Computed values

[PBEsol] aluminum nitride (AlN) [P6_3mc], ordered alloy with In substituting for 1 of 8 Al atoms, wurtzite structure, neutral Al7InN8 cell of symmetry P3m1: average lattice constant a (per host unit cell) = 3.164 Å, mean c lattice constant per host cell = 5.086 Å
[r²SCAN] silicon (Si) [Fd-3m], ordered alloy with Sn substituting for 1 of 16 Si atoms, neutral Si15Sn cell of symmetry F-43m: average lattice constant a (per host unit cell) = 5.510 Å, misfit volume per Sn solute atom with respect to the pure host = 12.7 Å^3
[RPBE] GaN [P63mc], ordered alloy with Si on 1 of 8 N sites, wurtzite structure, neutral Ga8N7Si cell of symmetry P3m1: average lattice constant a (per host unit cell) = 3.333 Å, mean c lattice constant per host cell = 5.511 Å
[r²SCAN] gallium arsenide (GaAs) [F-43m], ordered alloy with Mg substituting for 1 of 8 Ga atoms, neutral Ga7MgAs8 cell of symmetry F-43m: average lattice constant a (per host unit cell) = 5.707 Å, misfit volume per Mg solute atom with respect to the pure host = 7.2 Å^3